formula  case  method  result
gaseous WF5(NH2)  name: amidopentafluorotungsten  ωB97X-D3(BJ)  maximum bond angle θ(F-W-N) 180 °
gaseous WF3(NH2)⁻  doublet, anion of: amidotrifluorotungsten  ωB97X-D3(BJ)  maximum bond angle θ(F-W-N) 167 °
gaseous WF5(NEtMe)⁻  doublet, anion of: (ethylmethylamido)pentafluorotungsten  ωB97X-D3(BJ)  maximum bond angle θ(F-W-N) 179 °
gaseous WF3(NH2)⁺  doublet, cation of: amidotrifluorotungsten  ωB97X-D3(BJ)  maximum bond angle θ(F-W-N) 104 °
gaseous WF5(NEt2)  name: (diethylamido)pentafluorotungsten  ωB97X-D3(BJ)  maximum bond angle θ(F-W-N) 180 °
gaseous WOF4(NHMe2)  name: (dimethylamine)tetrafluorooxotungsten  ωB97X-D3(BJ)  maximum bond angle θ(F-W-N) 82 °; θ(F–W–O) 100 °; θ(N–W–O) 176 °
gaseous WF4(NH2)  name: amidotetrafluorotungsten  ωB97X-D3(BJ)  maximum bond angle θ(F-W-N) 112 °